NdPd3S4 (neodymium palladium sulfide) (Pm-3n) was studied in DFT-r2SCAN, where its rms displacement along one axis at 298 K (Nd) equals 0.094 Å, its rms displacement along one axis at 298 K (Pd) equals 0.093 Å and its rms displacement along one axis at 298 K (S) equals 0.085 Å.
Within DFT-r2SCAN, InGa2N3 (indium gallium nitride) (Cmc2_1) is found to have a rms displacement along one axis at 298 K (In) of 0.066 Å, a rms displacement along one axis at 298 K (Ga) of 0.061 Å and a rms displacement along one axis at 298 K (N) of 0.066 Å.
B2S2Se (I4_1md) was studied in DFT-r2SCAN, where its rms displacement along one axis at 298 K (B) equals 0.076 Å, its rms displacement along one axis at 298 K (Se) equals 0.086 Å and its rms displacement along one axis at 298 K (S) equals 0.070 Å.
VCoSi (vanadium cobalt silicide) (F-43m) was studied in DFT-r2SCAN, where its rms displacement along one axis at 298 K (V) equals 0.056 Å, its rms displacement along one axis at 298 K (Co) equals 0.054 Å and its rms displacement along one axis at 298 K (Si) equals 0.061 Å.
BaGa4 intermetallic (I4/mmm) was studied in DFT-r2SCAN, where its rms displacement along one axis at 298 K (Ba) equals 0.095 Å and its rms displacement along one axis at 298 K (Ga) equals 0.102 Å.
MnO6SeSr (P312) was studied in r2SCAN+U, where its rms displacement along one axis at 298 K (Sr) equals 0.083 Å, its rms displacement along one axis at 298 K (Mn) equals 0.064 Å, its rms displacement along one axis at 298 K (Se) equals 0.061 Å and its rms displacement along one axis at 298 K (O) equals 0.082 Å.
Ba6CeO8 (barium cerium oxide) (Fm-3m) was studied in DFT-r2SCAN, where its rms displacement along one axis at 298 K (Ba) equals 0.107 Å, its rms displacement along one axis at 298 K (Ce) equals 0.069 Å and its rms displacement along one axis at 298 K (O) equals 0.106 Å.
Within DFT-r2SCAN, RuO2 (ruthenium oxide) (Pa-3) is found to have a rms displacement along one axis at 298 K (Ru) of 0.044 Å and a rms displacement along one axis at 298 K (O) of 0.058 Å.
Within DFT-r2SCAN, Ga2O7Si2 (P2_1/c) is found to have a rms displacement along one axis at 298 K (Ga) of 0.069 Å, a rms displacement along one axis at 298 K (Si) of 0.062 Å and a rms displacement along one axis at 298 K (O) of 0.083 Å.
Mn2FeSbO6 (P21/c) was studied in r2SCAN+U, where its rms displacement along one axis at 298 K (Mn) equals 0.085 Å, its rms displacement along one axis at 298 K (Fe) equals 0.066 Å, its rms displacement along one axis at 298 K (Sb) equals 0.054 Å and its rms displacement along one axis at 298 K (O) equals 0.084 Å.
Within DFT-r2SCAN, LiRhS2 (P-3m1) is found to have a rms displacement along one axis at 298 K (Li) of 0.152 Å, a rms displacement along one axis at 298 K (Rh) of 0.069 Å and a rms displacement along one axis at 298 K (S) of 0.080 Å.
Within r2SCAN+U, monoclinic CoLi2O8S2 is found to have a rms displacement along one axis at 298 K (Li) of 0.120 Å, a rms displacement along one axis at 298 K (Co) of 0.087 Å, a rms displacement along one axis at 298 K (S) of 0.081 Å and a rms displacement along one axis at 298 K (O) of 0.106 Å.
Within DFT-r2SCAN, As2O6Pb (P-31m) is found to have a rms displacement along one axis at 298 K (Pb) of 0.097 Å, a rms displacement along one axis at 298 K (As) of 0.063 Å and a rms displacement along one axis at 298 K (O) of 0.080 Å.
GeH2K3NO3 (P-1) was studied in DFT-r2SCAN, where its rms displacement along one axis at 298 K (K) equals 0.135 Å, its rms displacement along one axis at 298 K (Ge) equals 0.100 Å, its rms displacement along one axis at 298 K (O) equals 0.130 Å, its rms displacement along one axis at 298 K (N) equals 0.134 Å and its rms displacement along one axis at 298 K (H) equals 0.175 Å.
EuLi2O4Si (P3_121) was studied in DFT-r2SCAN, where its rms displacement along one axis at 298 K (Li) equals 0.100 Å, its rms displacement along one axis at 298 K (Eu) equals 0.077 Å, its rms displacement along one axis at 298 K (Si) equals 0.064 Å and its rms displacement along one axis at 298 K (O) equals 0.082 Å.
IrP2 (iridium phosphide) (P2_1/c) was studied in DFT-r2SCAN, where its rms displacement along one axis at 298 K (Ir) equals 0.045 Å and its rms displacement along one axis at 298 K (P) equals 0.054 Å.
ZnO2 (Pa-3) was studied in DFT-r2SCAN, where its rms displacement along one axis at 298 K (Zn) equals 0.075 Å and its rms displacement along one axis at 298 K (O) equals 0.074 Å.
Within DFT-r2SCAN, AgCrZrS4 (P2/m) is found to have a rms displacement along one axis at 298 K (Ag) of 0.171 Å, a rms displacement along one axis at 298 K (Cr) of 0.085 Å, a rms displacement along one axis at 298 K (Zr) of 0.100 Å and a rms displacement along one axis at 298 K (S) of 0.092 Å.
Within r2SCAN+rVV10, NaBa3TaS6 (sodium barium tantalum sulfide) (R-3c) is found to have a rms displacement along one axis at 298 K (Na) of 0.134 Å, a rms displacement along one axis at 298 K (Ba) of 0.101 Å, a rms displacement along one axis at 298 K (Ta) of 0.089 Å and a rms displacement along one axis at 298 K (S) of 0.099 Å.
cubic Rb2S was studied in r2SCAN+rVV10, where its rms displacement along one axis at 298 K (Rb) equals 0.161 Å and its rms displacement along one axis at 298 K (S) equals 0.149 Å.
Within DFT-r2SCAN, Mn2Fe21B6 (manganese iron boride) (Fm-3m) is found to have a rms displacement along one axis at 298 K (Mn) of 0.080 Å, a rms displacement along one axis at 298 K (Fe) of 0.069 Å and a rms displacement along one axis at 298 K (B) of 0.075 Å.
ZnMnAl4Se8 (zinc manganese aluminum selenide) (C2) was studied in DFT-r2SCAN, where its rms displacement along one axis at 298 K (Zn) equals 0.116 Å, its rms displacement along one axis at 298 K (Mn) equals 0.118 Å, its rms displacement along one axis at 298 K (Al) equals 0.103 Å and its rms displacement along one axis at 298 K (Se) equals 0.105 Å.
Within r2SCAN+U, CoSc2TiO6 (cobalt scandium titanium oxide) (R3) is found to have a rms displacement along one axis at 298 K (Co) of 0.073 Å, a rms displacement along one axis at 298 K (Sc) of 0.067 Å, a rms displacement along one axis at 298 K (Ti) of 0.063 Å and a rms displacement along one axis at 298 K (O) of 0.074 Å.
Within DFT-r2SCAN, GdZnSn2 intermetallic (P4/nmm) is found to have a rms displacement along one axis at 298 K (Gd) of 0.092 Å, a rms displacement along one axis at 298 K (Zn) of 0.174 Å and a rms displacement along one axis at 298 K (Sn) of 0.144 Å.
Within r2SCAN+U, MgNiCoF6 (P-31c) is found to have a rms displacement along one axis at 298 K (Mg) of 0.079 Å, a rms displacement along one axis at 298 K (Ni) of 0.071 Å, a rms displacement along one axis at 298 K (Co) of 0.079 Å and a rms displacement along one axis at 298 K (F) of 0.091 Å.
Within r2SCAN+U, AgCrF4 (P21/c) is found to have a rms displacement along one axis at 298 K (Ag) of 0.270 Å, a rms displacement along one axis at 298 K (Cr) of 0.084 Å and a rms displacement along one axis at 298 K (F) of 0.125 Å.
Ba3Ga3NbSi2O14 (P321) was studied in DFT-r2SCAN, where its rms displacement along one axis at 298 K (Ba) equals 0.086 Å, its rms displacement along one axis at 298 K (Ga) equals 0.073 Å, its rms displacement along one axis at 298 K (Nb) equals 0.071 Å, its rms displacement along one axis at 298 K (Si) equals 0.072 Å and its rms displacement along one axis at 298 K (O) equals 0.098 Å.
Cd3Cl3P (P-3m1) was studied in r2SCAN+rVV10, where its rms displacement along one axis at 298 K (Cd) equals 0.157 Å, its rms displacement along one axis at 298 K (P) equals 0.117 Å and its rms displacement along one axis at 298 K (Cl) equals 0.141 Å.
Within DFT-r2SCAN, YScN2 (R-3m) is found to have a rms displacement along one axis at 298 K (Y) of 0.055 Å, a rms displacement along one axis at 298 K (Sc) of 0.064 Å and a rms displacement along one axis at 298 K (N) of 0.067 Å.
Ba2SrBi2 (P-3m1) was studied in r2SCAN+rVV10, where its rms displacement along one axis at 298 K (Ba) equals 0.136 Å, its rms displacement along one axis at 298 K (Sr) equals 0.154 Å and its rms displacement along one axis at 298 K (Bi) equals 0.127 Å.
Within DFT-r2SCAN, BiO2 (bismuth oxide) (C2/c) is found to have a rms displacement along one axis at 298 K (Bi) of 0.076 Å and a rms displacement along one axis at 298 K (O) of 0.096 Å.
witherite (BaCO3) was studied in DFT-r2SCAN, where its rms displacement along one axis at 298 K (Ba) equals 0.096 Å, its rms displacement along one axis at 298 K (C) equals 0.097 Å and its rms displacement along one axis at 298 K (O) equals 0.120 Å.